Task: estimate the DFT (PBEsol) result for Cd$_3$GaN (Pm$\bar{3}$m).
Answer: volume per atom 19.0 Å3/atom